DFT results

When monoclinic benzene (C6H6) (-3% biaxial strain in the (001) plane) is calculated with HSE06+D3, the electron band mass is 1.51 m_0. When O1-NiO2 (space group P-3m1) (+1.5% uniaxial strain along [0001]) is calculated with HSE06+D3, the computed energy gap is 2.72 eV. We ran MACE-MPA-0 (machine-learned potential) on Zr4InBi (space group Cmmm) and found that its formation energy from the elements is -0.25 eV atom⁻¹. When GdNiSi (space group I41md) is calculated with GGA-PBEsol, the density of states within about 0.2 eV of the Fermi energy is 0.740 states/eV per atom, the spin polarization ratio near the Fermi energy is 8.07 % and the highest spin magnetic moment among all atomic sites is 6.971 μ_B. When In6AlGaAs8 (space group Amm2) is calculated with MACE-MPA-0 (machine-learned potential), the VRH shear modulus G is 23.47 GPa, the Hill Young's modulus EH is 61.82 GPa, the νH is 0.317, the calculated Vickers hardness (empirical relation) is 3.544 GPa, the longitudinal wave speed cL in a polycrystal is 4.137 km s⁻¹ and the polycrystalline transverse sound velocity is 2.141 km s⁻¹. When CH4N2Se (space group P-421m) is calculated with DD-r²SCANH, the computed lowest direct band-gap energy E_dir is 6.494 eV. We ran r²SCAN on Ti3Ni4Ge2Si2 (space group Immm) (-2% biaxial strain in the (001) plane) and found that its d_max from Si to its first coordination shell is 2.279 Å and its strain component in the direction normal to (001) is 1.249 %. When RhPd3 (space group Pmmm) is calculated with r²SCAN (remark: doubtful), the atomic volume is 14.8 Å³/atom.